Simulation summary

* amorphous Ga-Zn oxide (Ga:Zn = 1:1), O atom (bonded to 2 Ga and 1 Zn; 3.42 Å from the defect) at interstitial H (charge -1; as H on metal; nearest metals Ga at 1.5 Å, Zn at 2.8 Å, Zn at 2.9 Å, Ga at 3.1 Å and Ga at 3.2 Å): LAK on r2SCAN geometries (remark: such values missed their lab check; a learned potential made the glass; usually not the lowest form at this charge) ¹⁷O QCC (C_Q) 5.79 MHz